Calculated properties

surface-hydroxylated m-ZrO₂(001) (7.5 OH_br/nm²), surface Zr atom (bonded to 6 O, and to O of the adsorbate; 1.1 Å below the adsorbate-free surface's top heavy atom) beside the adsorbed product of the step O-H* + Ti(OiPr)4 → O-Ti(OiPr)3* + iPrOH, coverage 0.93 per nm² | PBEsol ΔSCF on r²SCAN+rVV10 geometries (remark: its lab check passed, but had no case like this; its calibration, in a metal, may not carry over; the product may have lower forms; less sure for a transition metal in a compound) | Zr 3d5/2 binding energy (referenced to the vacuum level of the adsorbate-free surface, calibrated to one measured line): 186.13 eV
bare anatase TiO2(101), Zr atom (bonded to 4 Cl, and to 3 O of the surface) of intact adsorbed ZrCl4, coverage 0.86 per nm² | r²SCAN ΔSCF on r²SCAN+rVV10 geometries (remark: its lab check passed, but had no case like this; its calibration, in a metal, may not carry over; less sure for a transition metal in a compound) | Zr 3d5/2 binding energy (referenced to the vacuum level of the adsorbate-free surface, calibrated to one measured line): 187.64 eV
OH-terminated amorphous InGaZnO₄ (6.9 OH nm⁻²), Zr atom (in C7H12NOZr; bonded to O, N and 5 C, and to 2 O of the surface) of the adsorbed product of the step O-Zr(C5H5)(NMe2)2* + H2O → O-Zr(C5H5)(NMe2)(OH)* + HNMe2 (earlier: ZrCp(NMe2)3 binds at O-H and loses NMe2 as HNMe2), coverage 0.86 per nm² | r²SCAN ΔSCF on r²SCAN+rVV10 geometries (remark: its lab check passed, but had no case like this; one small patch, and a learned potential made the glass; the surface is metastable, as it has a lower form; its calibration, in a metal, may not carry over; the product may have lower forms; less sure for a transition metal in a compound) | Zr 3d5/2 binding energy (referenced to the vacuum level of the adsorbate-free surface, calibrated to one measured line): 185.98 eV
α-cristobalite SiO2(101) with 4.9 single silanols per nm², Zr atom (in Cl2Zr; bonded to 2 Cl, and to 2 O of the surface) of the adsorbed product of the step O-H* + O-ZrCl3* → (O)2ZrCl2* + HCl (earlier: ZrCl4 binds at O-H and loses Cl as HCl), coverage 0.61 per nm² | PBEsol ΔSCF on r²SCAN+rVV10 geometries (remark: its lab check passed, but had no case like this; its calibration, in a metal, may not carry over; the product may have lower forms; less sure for a transition metal in a compound) | Zr 3d5/2 binding energy (referenced to the vacuum level of the adsorbate-free surface, calibrated to one measured line): 188.11 eV
β-Si3N4(0001) with 6.0 NH2 and 6.0 NH per nm², Zr atom (in a molecule with no bond to the surface; bonded to 4 N) of intact adsorbed Zr(NMe2)4, coverage 0.67 per nm² | HSE06 ΔSCF on r²SCAN+rVV10 geometries (remark: its lab check passed, but had no case like this; its calibration, in a metal, may not carry over; less sure for a transition metal in a compound) | Zr 3d5/2 binding energy (referenced to the vacuum level of the adsorbate-free surface, calibrated to one measured line): 184.62 eV